formula & space group & case & functional & remark & pair interaction energy E$_{int}$ (negative values indicate attraction) [eV] \\
\hline
Ga9TeSe5S3 & P31m & close pair & SCAN & doubtful: it includes the strain energy of another functional's geometry & 0.109 \\
Ba$_3$Ti$_3$PO$_8$ & P1, no. 1 & middle dopant–dopant configuration & r²SCAN+SOC & doubtful: it includes the strain energy of another functional's geometry & -3.483 \\
Ca$_2$Rh$_2$In$_7$Sn & Cm, no. 8 & distant pair & GGA-PBEsol & doubtful: the cell, or its vacuum, may be too small for this result & 0.093 \\
Fe8Al7Pt & Cmmm & middle pair & r²SCAN & doubtful: it includes the strain energy of another functional's geometry & -1.696 \\
TaTi7N4 & Immm & close pair & r²SCAN+SOC & doubtful: it includes the strain energy of another functional's geometry & 0.109 \\
In$_7$HgP$_4$As$_4$ & P1, no. 1 & middle dopant–dopant configuration & GGA-PBEsol & doubtful: the cell, or its vacuum, may be too small for this result & 0.116 \\
Ga$_3$Al$_{10}$Zn$_2$P$_6$As$_9$ & Cm, no. 8 & distant pair & GFN1-xTB (tight binding) & - & 0.064 \\
Ta$_7$MoSi$_4$ & Imma, no. 74 & distant pair & DFT-LDA & doubtful: it includes the strain energy of another functional's geometry & -0.015 \\
In$_4$S$_5$Br & - & 2D slab, distant pair & GGA-PBEsol & doubtful: the reference from which the result counts may be unsound & 0.099 \\
Hg$_2$B$_{23}$P$_{10}$As$_{10}$Sb$_5$ & P1, no. 1 & near configuration & HSE & doubtful: it includes the strain energy of another functional's geometry & -2.107 \\
Ta8Nb2C7S & C2/m & middle pair & PET-OMat-S (machine-learned potential) & - & 0.029 \\
In2Ga6AsSe7 & P1 & middle pair & PET-OMat-S+D3(BJ) (machine-learned potential) & - & 0.342 \\
Sc$_3$Al$_3$SiN$_5$ & Cm, no. 8 & middle dopant–dopant configuration & optB88-vdW & doubtful: it includes the strain energy of another functional's geometry & -3.425 \\
Al$_{21}$Si$_2$P$_{10}$As$_9$ & P1, no. 1 & middle dopant–dopant configuration & HSE & doubtful: it includes the strain energy of another functional's geometry & -0.173 \\
Pd$_9$Te$_{16}$N$_2$ & R3m, no. 160 & distant pair & rev-vdW-DF2 & doubtful: it includes the strain energy of another functional's geometry & -0.124 \\
Mn$_2$NiPd$_9$Ga$_2$ & Cmmm, no. 65 & middle dopant–dopant configuration & MACE-MPA-0 (machine-learned potential) & - & -0.067 \\